DFT results

r2SCAN+rVV10 with PBEsol's Born charges and ε∞ predicts that perovskite SrTiO3 with 1 Zr for Ti in 4 formula units ((110) film clamped to the lattice of SrRuO3, space group P1, pseudocubic axes a ≤ b, single domain at 0 K and fixed strain) (remark: this method missed its lab check; a very soft mode makes the permittivity uncertain normal to the film; for one orientation of the dopants; the cell is polar, so this may be a frozen ferroelectric's response; omits the quantum motion that keeps real SrTiO3 non-polar) has a lowest principal static k-value of 77.6, a principal static dielectric constant ε_2 (ε_1 ≤ ε_2 ≤ ε_3) of 84.2 and a static dielectric constant κ along the highest-permittivity principal axis of 136.
PBEsol gives rutile-phase TiO2 containing 2 Al and 1 Mo in place of Ti atoms per 8 formula units (most stable arrangement identified, unstressed, Imm2 (No. 44), ideal rutile frame with a ≤ b, mechanically clamped monodomain at 0 K) (remark: the same calculation in r2SCAN+rVV10 missed its lab check; the cell is polar, so this may be a frozen ferroelectric's response; undoped rutile TiO2 comes out much too soft) a lowest principal static k-value of 25.3, a principal static dielectric constant ε_2 (ε_1 ≤ ε_2 ≤ ε_3) of 43.8 and a static dielectric constant κ along the highest-permittivity principal axis of 51.4.
LDA predicts that TiO2 in the rutile structure with Sb on 2 of the Ti sites and N on 2 of the O sites in 8 formula units (most stable arrangement identified, unstressed, Imm2 (No. 44), ideal rutile frame with a ≤ b, mechanically clamped monodomain at 0 K) (remark: the same calculation in r2SCAN+rVV10 missed its lab check; functionals disagree on whether it's polar; the cell is polar, so this may be a frozen ferroelectric's response; undoped rutile TiO2 comes out much too soft) has a lowest principal static k-value of 58.1, a principal static dielectric constant ε_2 (ε_1 ≤ ε_2 ≤ ε_3) of 85.8 and a static dielectric constant κ along the highest-permittivity principal axis of 313.
r2SCAN+rVV10 with PBEsol's Born charges and ε∞ gives rutile TiO2 with 2 Sc for Ti and 1 O vacancy in 16 formula units (lowest arrangement found, stress-free, space group P1, the ideal rutile cell's axes a ≤ b, single domain at 0 K and fixed strain) (remark: this method missed its lab check; the rutile cell can't hold a distortion that may lower it; a very soft mode makes the permittivity uncertain along one axis; the cell is polar, so this may be a frozen ferroelectric's response; undoped rutile TiO2 comes out much too soft) a lowest principal static k-value of 39.2, a principal static dielectric constant ε_2 (ε_1 ≤ ε_2 ≤ ε_3) of 95.8 and a static dielectric constant κ along the highest-permittivity principal axis of 319.
r2SCAN+rVV10 with PBEsol's Born charges and ε∞ gives (Nd, F) co-doped anatase TiO2 (1 Nd_Ti + 1 F_O in 8 f.u.) (lowest-energy ordering found, stress-free Cm structure, ideal anatase setting with a ≤ b, clamped single-domain response at 0 K) (remark: this method missed its lab check; a very soft mode makes the permittivity uncertain along one axis; functionals disagree over twofold along one direction; the cell is polar, so this may be a frozen ferroelectric's response; its symmetry isn't settled) a lowest principal static k-value of 24.7, a principal static dielectric constant ε_2 (ε_1 ≤ ε_2 ≤ ε_3) of 35.5 and a static dielectric constant κ along the highest-permittivity principal axis of 193.
r2SCAN+rVV10 with PBEsol's Born charges and ε∞ predicts that Ca-doped anatase TiO2 with 1 Ca substituting for Ti and 1 oxygen vacancy per 8 formula units (lowest-energy ordering found, stress-free Cm structure, ideal anatase setting with a ≤ b, clamped single-domain response at 0 K) (remark: this method missed its lab check; the anatase cell is probably only metastable; the cell is polar, so this may be a frozen ferroelectric's response) has a lowest principal static k-value of 21.0, a principal static dielectric constant ε_2 (ε_1 ≤ ε_2 ≤ ε_3) of 40.8 and a static dielectric constant κ along the highest-permittivity principal axis of 57.9.
r2SCAN+rVV10 with PBEsol's Born charges and ε∞ gives BaTiO3 perovskite with 2 La on Ba sites and 1 barium vacancy per 8 f.u. (most stable configuration found, fully relaxed cell, monoclinic Cm, pseudocubic a ≤ b ≤ c, monodomain, constant strain, T = 0 K) (remark: this method missed its lab check; functionals disagree over twofold along one direction; functionals disagree on how polar it is; the cell is polar, so this may be a frozen ferroelectric's response) a lowest principal static k-value of 69.7, a principal static dielectric constant ε_2 (ε_1 ≤ ε_2 ≤ ε_3) of 146 and a static dielectric constant κ along the highest-permittivity principal axis of 211.
PBEsol predicts that rutile-phase TiO2 containing 1 Ga and 1 Ta in place of Ti atoms per 16 formula units (lowest arrangement found, stress-free, space group Fmmm, the ideal rutile cell's axes a ≤ b, single domain at 0 K and fixed strain) (remark: the same calculation in r2SCAN+rVV10 missed its lab check; a very soft mode makes the permittivity uncertain along one axis; functionals disagree over twofold along one direction; its symmetry isn't settled; undoped rutile TiO2 comes out much too soft) has a lowest principal static k-value of 700, a principal static dielectric constant ε_2 (ε_1 ≤ ε_2 ≤ ε_3) of 1950 and a lower bound on the highest principal static permittivity of 1700.
LDA gives rutile TiO2 with 2 La for Ti and 1 O vacancy in 12 formula units (lowest arrangement found, stress-free, space group P1, the ideal rutile cell's axes a ≤ b, single domain at 0 K and fixed strain) (remark: the same calculation in r2SCAN+rVV10 missed its lab check; the rutile cell is probably only metastable; the rutile cell is partly reconstructed; the rutile cell can't hold a distortion that may lower it; the cell is polar, so this may be a frozen ferroelectric's response; undoped rutile TiO2 comes out much too soft) a lowest principal static k-value of 35.3, a principal static dielectric constant ε_2 (ε_1 ≤ ε_2 ≤ ε_3) of 38.7 and a static dielectric constant κ along the highest-permittivity principal axis of 65.3.
PBEsol gives Al-doped rutile TiO2 with 2 Al replacing Ti and 1 O vacancy per 16 formula units (lowest arrangement found, (100) film at -2% biaxial strain, space group Cm, the ideal rutile cell's axes, single domain at 0 K and fixed strain) (remark: the same calculation in r2SCAN+rVV10 missed its lab check; the rutile cell can't hold a distortion that may lower it; the cell is polar, so this may be a frozen ferroelectric's response; undoped rutile TiO2 comes out much too soft) a lowest principal static k-value of 58.7, a principal static dielectric constant ε_2 (ε_1 ≤ ε_2 ≤ ε_3) of 143 and a static dielectric constant κ along the highest-permittivity principal axis of 341.
PBEsol gives perovskite SrZrO3 ((001) film at +1% biaxial strain, space group Pnma, pseudocubic axes a ≤ b, single domain at 0 K and fixed strain) (remark: not checked against measurements) a lowest principal static k-value of 38.0, a principal static dielectric constant ε_2 (ε_1 ≤ ε_2 ≤ ε_3) of 39.1 and a static dielectric constant κ along the highest-permittivity principal axis of 46.7.
PBEsol predicts that the rutile polymorph of TiO2 ((101) film strained 50% of the way to the lattice of IrO2, space group P21/c, the ideal rutile cell's axes, single domain at 0 K and fixed strain) (remark: the same calculation in r2SCAN+rVV10 missed its lab check; functionals disagree over twofold along one direction; undoped rutile TiO2 comes out much too soft) has a lowest principal static k-value of 285, a principal static dielectric constant ε_2 (ε_1 ≤ ε_2 ≤ ε_3) of 410 and a static dielectric constant κ along the highest-permittivity principal axis of 920.
LDA predicts that perovskite KNbO3 ((001) film at +1% biaxial strain, space group Amm2, pseudocubic axes a ≤ b, single domain at 0 K and fixed strain) (remark: the same calculation in r2SCAN+rVV10 missed its lab check; functionals disagree over twofold along one direction; the cell is polar, so this may be a frozen ferroelectric's response) has a lowest principal static k-value of 29.4, a principal static dielectric constant ε_2 (ε_1 ≤ ε_2 ≤ ε_3) of 43.7 and a static dielectric constant κ along the highest-permittivity principal axis of 198.
r2SCAN+rVV10 with PBEsol's Born charges and ε∞ predicts that perovskite CaTiO3 with 1 Y and 1 Nb both substituting for Ti per 8 formula units (lowest-energy config. found, stress = 0, SG P1, pseudocubic a ≤ b ≤ c, single domain, 0 K, const. strain) (remark: this method missed its lab check; the cell is polar, so this may be a frozen ferroelectric's response; r2SCAN+rVV10 overestimates undoped CaTiO3's permittivity) has a lowest principal static k-value of 76.9, a principal static dielectric constant ε_2 (ε_1 ≤ ε_2 ≤ ε_3) of 154 and a static dielectric constant κ along the highest-permittivity principal axis of 194.
r2SCAN+rVV10 with PBEsol's Born charges and ε∞ predicts that perovskite NdAlO3 (stress-free, space group R-3c, pseudocubic axes a ≤ b ≤ c, single domain at 0 K and fixed strain) (remark: functionals give different space groups) has a lowest principal static k-value of 20.0, a principal static dielectric constant ε_2 (ε_1 ≤ ε_2 ≤ ε_3) of 20.0 and a static dielectric constant κ along the highest-permittivity principal axis of 28.9.
LDA predicts that anatase TiO2 with 1 Mg for Ti and 1 interstitial Mg in 8 formula units (lowest arrangement found, stress-free, space group P1, the ideal anatase cell's axes a ≤ b, single domain at 0 K and fixed strain) (remark: the same calculation in r2SCAN+rVV10 missed its lab check; the cell is polar, so this may be a frozen ferroelectric's response) has a lowest principal static k-value of 21.6, a principal static dielectric constant ε_2 (ε_1 ≤ ε_2 ≤ ε_3) of 42.3 and a static dielectric constant κ along the highest-permittivity principal axis of 59.4.